Computed values

[r2SCAN-L] MgPd2Al (space group Fm-3m): DOS within ~0.2 eV of EF = 0.379 states/eV per atom
[WC] Ti3Sn (space group Pm-3m), +1.6% biaxial strain in the (001) plane, other dimensions held: DOS within ~0.2 eV of EF = 1.500 states/eV per atom, avg. Fermi velocity vF = 1.955 10⁵ m/s, strain energy per atom = 5.486 meV atom⁻¹, average in-plane stress (tensile positive) = 3.758 GPa
[r2SCAN+SOC] antiperovskite Co3MgC (space group Pm-3m): DOS within ~0.2 eV of EF = 0.644 states/eV per atom, largest local spin magnetic moment μ_spin = 0.627 Bohr magnetons, highest atom-resolved orbital moment mL in absolute value = 0.042 Bohr magnetons
[LDA+SOC] BaYAu2 (space group P4/mmm), on the lattice of BaCaAu2 (remark: doubtful): DOS within ~0.2 eV of EF = 0.748 states/eV per atom, avg. Fermi velocity vF = 4.587 10⁵ m/s
[rSCAN] ε-TiO, -2.4% biaxial strain in the (10-10) plane, other dimensions held: DOS within ~0.2 eV of EF = 0.104 states/eV per atom
[PBEsol] LaBiTiAlO6 (space group R3): DOS within ~0.2 eV of EF = 0.433 states/eV per atom, spin polarization P close to the Fermi level = 50.01 %, largest local spin magnetic moment μ_spin = 0.301 Bohr magnetons
[PBEsol] Zr4LiCu (space group Cmmm): DOS within ~0.2 eV of EF = 0.618 states/eV per atom
[optB88-vdW] PtPbPO6 (space group P312): DOS within ~0.2 eV of EF = 0.741 states/eV per atom
[r2SCAN+SOC] GeSi8C (space group R3m): DOS within ~0.2 eV of EF = 0.035 states/eV per atom
[PBEsol] TaPt2 (space group Cmcm): DOS within ~0.2 eV of EF = 0.445 states/eV per atom, intraband plasma frequency ωp (isotropic average) = 4.178 eV, directionally averaged resistivity–mean free path product = 15.76 10⁻¹⁶ Ω m², energy difference ΔE with respect to the I4/mmm phase = -7.88 meV atom⁻¹
[TPSS] AuCu6Zn (space group P4/mmm), on the lattice of NiCu6Zn: DOS within ~0.2 eV of EF = 0.247 states/eV per atom
[PBEsol] AuAlF6 (space group R-3) (remark: doubtful: a missing or small moment may come from starting with too little spin, or none): DOS within ~0.2 eV of EF = 1.255 states/eV per atom